We ran transition-state theory on HSE06-D3(BJ)//r²SCAN+rVV10 with a CCSD(T) cluster correction on the etch step (*O)2SiF2 + CHF3(g) → (*O)SiF3 + *OCHF2 (CHF3 breaking the Si-O back bond; once the site has reacted with 1 HF) on single-silanol-terminated (101) surface of α-cristobalite SiO2 with a hydroxyl density of 4.9 nm⁻² (1.63 nm² cell) (remark: r2SCAN+rVV10 missed its lab check on barriers) and found that its log₁₀ of the barrier-crossing rate (s⁻¹ per free site) from the gas phase at 25 °C and 1 Torr is -40.2, its log₁₀ of the barrier-crossing rate (s⁻¹ per free site) from the gas phase at 250 °C and 1 Torr is -22.4, its log₁₀ of the barrier-crossing rate (s⁻¹ per free site) from the gas phase at 600 °C and 1 Torr is -12.7, its log₁₀[k(25 °C)/s⁻¹] for reaction from the adsorbed complex is -32.9 and its log₁₀[k(250 °C)/s⁻¹] for reaction from the adsorbed complex is -13.8.

We ran r²SCAN+rVV10 on hexafluoroacetylacetone (enol) adsorbed on Si0.5Ge0.5(100)-(2×1), with one H on each dimer atom (coverage 0.82 per nm², intact) (remark: one random arrangement of the alloy; at best metastable, as a reacted form is lower in r2SCAN+rVV10) and found that its closest-contact distance between adsorbate F and surface Ge atoms not bonded to each other is 3.46 Å.

We ran r²SCAN+rVV10 on a free-standing (110) film of 2 cation layers cut from polar orthorhombic (Pmn21) HfO2 (indexed on a 3.4 × 5.1 × 3.8 Å cell, bare) (remark: not checked against measurements) and found that its γ_surf (mean of both faces) is 1.62 J/m², its relative energy with the bulk monoclinic (P21/c) phase set to zero is 1287.5 meV per cation, its energy of the uncleaved crystal above the bulk monoclinic phase (space group P21/c) is 109.9 meV per cation and its absolute difference in E_vac between the top and bottom surfaces is 0.00 eV.

When bis(cyclopentadienyl)ruthenium adsorbed on a full inhibitor layer of butylphosphonic acid (bound by BuPO3H2 → PC4H10O3* + ½ H2; 5.7 per nm²) on bare Ru(0001) surface (1.57 nm² cell) is calculated with transition-state theory on optB88-vdW//r²SCAN+rVV10 (remark: not checked against measurements; the reference layer relaxed to a lower form; with estimated vibrations), the k_B T² d ln k_des/dT for molecular desorption at 250 °C is 0.71 eV, the log10(k_des/s⁻¹) for molecular desorption at 150 °C is 7.8, the log10(k_des/s⁻¹) for molecular desorption at 250 °C is 9.4 and the log10(k_des/s⁻¹) for molecular desorption at 350 °C is 10.5.

When diffusion of the Pt_Cu-V_Cu complex in Cu (path: the lowest for long-range travel) is calculated with DFT-PBEsol (remark: this method missed its lab check), the lowest eigenvalue of the saddle-point elastic dipole tensor relative to the orientation-averaged ground state (positive for lattice expansion) is -3.5 eV, the intermediate principal component of the activation elastic dipole, saddle point minus orientation-averaged ground state (positive if it expands the crystal) is -0.1 eV and the largest principal value of the saddle-point elastic dipole tensor relative to the orientationally averaged ground-state dipole tensor (positive for lattice expansion) is 5.8 eV.

We ran scalar-relativistic r²SCAN on an isolated pair of neutral Na and W atoms (lowest electronic state found, spin-unrestricted) and found that its S² expectation value at an internuclear distance of 1.2 Å is 3.80, its S² expectation value at an internuclear distance of 1.3 Å is 3.79, its S² expectation value at an internuclear distance of 1.4 Å is 3.86, its S² expectation value at an internuclear distance of 1.5 Å is 3.86, its S² expectation value at an internuclear distance of 1.6 Å is 8.88 and its S² expectation value at an internuclear distance of 1.8 Å is 8.90.

When dissolved Ge in Al3Sc [Pm-3m] (rich limits set by the pure elements or spontaneous vacancies, ignoring other compounds) is calculated with RPBE on r²SCAN geometries (remark: the same calculation in r2SCAN missed its lab check), the activation energy for Al-vacancy-mediated diffusion at equilibrium under Al-rich conditions, referenced to the most stable site is 2.15 eV and the Sc-rich equilibrium activation enthalpy of diffusion via V_Al, with its most stable site as the zero of energy is 1.57 eV.

We ran HSE06 ΔSCF on r²SCAN+rVV10 geometries on a C atom (bonded to N and 2 C; C-N 1.35 Å, C-C 1.40 to 1.41 Å) of intact adsorbed benzotriazole on clean α-Al2O3(0001) slab (coverage 0.73 per nm²) (remark: not checked against measurements) and found that its core-level C 1s binding-energy shift (relative to C bonded to N and 2 C in gaseous benzotriazole, 1.36, 1.39 and 1.41 Å from its heavy neighbours) is -0.47 eV.